Compound & Symmetry & System & Functional & Remark & Work function Φ [eV] \\
\hline
Hf2NbC3 & P-3m1 & (10-10) face, 11.1 Å thin film & vdW-DF3-opt2 & - & 3.98 \\
AgIn4 & I4/m & (100) face, 10.3 Å thin film & WC & - & 4.03 \\
TiAg4 & I4/m & (100) face, 6.4 Å thin film & r²SCAN+SOC & - & 4.35 \\
ruthenium monoboride & - & film with its surfaces parallel to the (11-20) planes, ≈7 Å thick, Ru → Os substitution at the outermost Ru sites & HSE06 hybrid DFT & - & 4.59 \\
Ba2TaAs3 & - & film with its surfaces parallel to the (100) planes, ca. 13 Å thick, in the ordered crystal's own setting, outermost As sites occupied by P & HSEsol & - & 2.02 \\
ScGeO & - & film with its surfaces parallel to the (100) planes, ca. 7 Å thick, in the ordered crystal's own setting, outermost Sc sites occupied by La & HISS & doubtful & 2.29 \\
SrAgAl2Si & Imm2 & (010) face, 6.6 Å thin film & HSE06 hybrid DFT & doubtful & 3.67 \\
Ir2CoZn & - & (100) film, about 9 Å thick, with Ni for the outermost Co & optPBE-vdW & - & 5.29 \\